Simulation summary

| crystal | system | theory | remark | a_iso(²⁷Al) [MHz] | ²⁷Al anisotropic hyperfine constant b (A∥ = a + 2b) [MHz] |
|---|---|---|---|---|---|
| wurtzite AlN | point defect Tc(Al), charge +2, spin 1, about C3v symmetry, nucleus: Al with 4 N at 1.86 to 1.97 Å, 3.07 Å from the atom with the most spin, mean of 3 alike | PBEsol on HSE06 geometries | the isotropic part lacks core polarization | 14.0 | 1.59 |